Compound & Symmetry & System & Method & Remark & Result \\
\hline
Fe$_{13}$Si$_{2}$ (iron silicide) & C2/m & (100) slab, film thickness 11.3 Å & TASK & doubtful & workfunction 4.0 eV \\
Hg2ZnTe3 & I-4m2 & (100) surface, 11.2 Å film & TM & - & calculated lowest direct band-gap energy E$_{dir}$ 0.811 eV \\
(110)-oriented intermetallic Mg$_{4}$La$_{5}$Al surface & P4/mmm & film thickness 8.2 Å & HSE06 & - & calculated electronic band gap 0.0 eV \\
CaNiO$_{3}$ (calcium nickel oxide) & I4/mcm & (100) slab, film thickness 5.0 Å & r²SCAN & - & γ$_{surf}$ 1.0 J/m^2 \\
Y$_{3}$Ni$_{2}$Si$_{2}$ (yttrium nickel silicide) & Immm & (100) slab, film thickness 6.0 Å & r2SCAN+rVV10 & - & near-Fermi-level density of states (DOS, window half-width ≈ 0.2 eV) 0.782 states/eV per atom \\
(11$\bar{2}$0)-oriented intermetallic MnFe$_{3}$Ni surface & R3m & film thickness 4.8 Å & PBEsol & doubtful & workfunction 4.2 eV \\
YTl$_{2}$InBr$_{6}$ (yttrium thallium indium bromide) & R3 & Cd substituting for Tl (site 2 of 2), 1 out of 6 & LDA & - & net spin magnetization integrated over the cell 0.965 μB; max. atomic spin moment m$_{s}$ 0.230 μB \\
Mg$_{2}$Y$_{3}$Au$_{2}$AgIn & Cm & Pd substituting for Au, 1 out of 6 & HSE06 & - & near-Fermi-level density of states (DOS, window half-width ≈ 0.4 eV) 0.552 states/eV per atom \\
LiSrAs (lithium strontium arsenide) & Pnma & (010) slab, film thickness 4.5 Å & BEEF-vdW & - & valence band maximum below the vacuum level 3.2 eV \\
Sc3Zr & P4/mmm & (110) surface, 6.8 Å film & HSEsol & doubtful: it includes the strain energy of another functional's geometry & γ$_{surf}$ 1.4 J/m^2 \\
K$_{2}$Li$_{3}$I$_{5}$ (potassium lithium iodide) & C2/m & - & B1WC & - & calculated largest eigenvalue gap in the neighborhood of the Fermi level 4.890 eV; calculated energy gap between occupied and unoccupied states 4.890 eV \\
LaAuZn$_{2}$Ge (lanthanum gold zinc germanide) & I4mm & Ni substituting for Au, 1 out of 5 & r²SCAN & - & near-Fermi-level density of states (DOS, window half-width ≈ 0.4 eV) 0.379 states/eV per atom \\
Zn$_{4}$Se$_{3}$Te & I$\bar{4}$2m & neutral Se on the Te site, 32-atom simulation cell, with respect to the elemental phases & PET-OMat-S (machine-learned potential) & - & defect formation energy -0.5 eV \\
Sc$_{2}$Ni$_{2}$Si (scandium nickel silicide) & C2/c & (010) slab, film thickness 10.0 Å & HSE06 & doubtful: it includes the strain energy of another functional's geometry & γ$_{surf}$ 1.7 J/m^2 \\
Mo2NiAl9 & P1 & neutral Al vacancy (site 5 of 5), 36-atom cell, from the pure elements & optB88-vdW & doubtful: it includes the strain energy of another functional's geometry & defect formation energy 1.7 eV \\
intermetallic Ti$_{5}$WMn$_{4}$ & P4/mmm & - & r²SCAN & - & ΔH$_{f}$ 0.0 eV/atom \\
intermetallic Ti$_{4}$Fe$_{5}$Ga & P4/mmm & - & HSE06 & doubtful: it includes the strain energy of another functional's geometry & ΔH$_{f}$ 0.1 eV/atom \\
MgRh$_{3}$B (magnesium rhodium boride) & Amm2 & neutral Mg vacancy, supercell of 30 atoms & HSE06 & - & near-Fermi-level density of states (DOS, window half-width ≈ 0.4 eV) 0.544 states/eV per atom \\
SrAuP & P63/mmc & (11-20) surface, 6.5 Å film & PET-OMat-S (machine-learned potential) & - & γ$_{surf}$ 0.8 J/m^2 \\
(110)-oriented intermetallic TiNb surface & P4/mmm & film thickness 9.7 Å & PBEsol & - & γ$_{surf}$ 2.2 J/m^2 \\
intermetallic BaMgPt$_{2}$In & I$\bar{4}$m2 & Ge substituting for In, 1 out of 5 & SevenNet-0 (machine-learned potential) & - & substitutional energy -0.3 eV \\
VCo3 & Pm-3m & - & PBEsol+DMFT & - & maximum dynamically screened moment of a d shell in the paramagnetic state 0.208 μB; highest instantaneous on-site magnetic moment of the d electrons 1.844 μB \\
TiSi2C3 & Imm2 & Al substituting for Si, 1 in 10 & PBEsol & doubtful: the cell isn't fully relaxed & substitutional energy 1.6 eV \\
Sr3Au2Sn & P4/mmm & (101) surface, 7.2 Å film & r²SCAN & - & workfunction 3.1 eV \\
intermetallic Mg$_{3}$Y$_{2}$Cu & R$\bar{3}$m & Fe substituting for Cu, 1 out of 4 & r²SCAN & - & cell parameter a 5.860 Å; unit cell dimension c 14.17 Å; avg. dopant–NN distance (6 neighbors) 2.938 Å; change in cell volume per atom 0.590 % \\
(010)-oriented intermetallic CoPt$_{3}$Ni$_{2}$ surface & Cmmm & film thickness 17.0 Å & PET-OMat-S (machine-learned potential) & - & γ$_{surf}$ 2.2 J/m^2 \\
KNaZn3O4 & Cm & neutral Na-on-Zn antisite (site 2 of 3), 27-atom cell, from the pure elements & r²SCAN & - & defect formation energy 1.4 eV \\
intermetallic SrAu$_{2}$AgAl$_{2}$ & - & (11$\bar{2}$0) thin film, approximately 9 Å thick, with Cd on the outermost Ag sites & HSE06 & doubtful & near-Fermi-level density of states (DOS, window half-width ≈ 0.2 eV) 0.293 states/eV per atom \\
ZrF$_{4}$ (zirconium fluoride) & Ccce & free-standing 2D crystal, 1L & LDA & - & CBM depth below vacuum 4.6 eV \\
MoIrO$_{6}$ (molybdenum iridium oxide) & P4/mnc & Pt substituting for Ir, 1 out of 4 & r²SCAN & doubtful: the cell isn't fully relaxed & substitutional energy 2.1 eV \\
Mg$_{4}$BC & P3m1 & - & rev-vdW-DF2 & doubtful: it includes the strain energy of another functional's geometry & ΔH$_{f}$ 0.1 eV/atom \\
(110)-oriented intermetallic Pt$_{4}$Ni surface & I4/m & film thickness 8.6 Å & PBEsol & - & γ$_{surf}$ 2.5 J/m^2 \\